First-principles data

| crystal | system | theory | remark | result |
|---|---|---|---|---|
| In-Ga-O in the amorphous phase (In:Ga at. ratio 1:2) | Ga atom (bonded to 4 O at 1.80 to 1.89 Å), no defects, quench #5 | HSE06 on r²SCAN geometries | such values missed their lab check; a learned potential made the glass | gallium-71 quadrupolar coupling C_Q -18.4 MHz |
| In-Ga-O in the amorphous phase (In:Ga at. ratio 1:5) | Ga atom (bonded to 5 O; 2.81 Å from the defect) at an O vacancy (charge +2; the missing O was bonded to 1 In and 2 Ga; nearest metals Ga at 2.2 Å, Ga at 2.4 Å, Ga at 2.8 Å, Ga at 2.8 Å and In at 2.9 Å) | HSE06 on r²SCAN geometries | such values missed their lab check; a learned potential made the glass | gallium-71 quadrupolar coupling C_Q 9.9 MHz |
| In-Ga-Zn oxide (amorphous, 3:2:1 metal atomic ratio) | Ga atom (bonded to 5 O; to 4 O without the defect; 2.98 Å from the defect) at interstitial H (charge -1; as a hydroxyl; nearest metals Ga at 2.4 Å, In at 2.7 Å, Ga at 2.8 Å, Ga at 3.0 Å and Ga at 3.0 Å) | LAK on r²SCAN geometries | such values missed their lab check; a learned potential made the glass; metals trap two of the electrons, and in HSE06 such forms are almost never as stable as charge +1 | gallium-71 quadrupolar coupling C_Q 12.1 MHz |
| In-Ga-Zn oxide (amorphous, 1:4:1 metal atomic ratio) | Ga atom (bonded to 4 O; 3.17 Å from the defect) at interstitial H (charge +1; as a hydroxyl; nearest metals Zn at 2.4 Å, Ga at 2.5 Å, Ga at 2.5 Å, In at 2.7 Å and In at 2.8 Å) | r2SCAN | such values missed their lab check; a learned potential made the glass | gallium-71 quadrupolar coupling C_Q 10.8 MHz; quadrupole asymmetry parameter η 0.77 |